First-principles data

[mBEEF] KCeSiS4 (space group P21): maximum atom-resolved spin moment = 0.961 Bohr magnetons
[hybrid DFT (HSE06)] W4Ni3 (space group Cm), (010) surface, 4.0 Å thick film (remark: doubtful: it includes the strain energy of another functional's geometry): surface energy σ = 2.73 J/m²
[DFT (PBEsol)] Ta5Te2, Sb(Ta) (next to 13 Ta and 1 Te) in a sheet, 1 out of 20: electronic density of states near the Fermi level (within about 0.4 eV) = 0.632 states/eV per atom
[DFT (r2SCAN)] W4MoC5 (space group P-6m2): E_f = -0.23 eV atom⁻¹